DFT results

[r2SCAN+rVV10] Ca₂BiSb₂ (P4/mbm): density of states at the Fermi level = 0.53 per eV per atom
[DFT (r2SCAN)] TaNb5 (Cmmm): Fermi-level DOS projected onto Ta 5d orbitals (per eV per Ta atom) = 1.20, Fermi-level DOS projected onto Nb 4d orbitals (per eV per Nb atom) = 1.21
[DFT (r2SCAN)] Hf6MoZn5 (Cmmm): product of resistivity and electron mean free path along the least favourable axis = 31.8 ×10⁻¹⁶ Ω m²
[DFT (r2SCAN)] La₂Ni₃PtGe₄ (P-4m2): Pt magnetic moment = 0.16 μB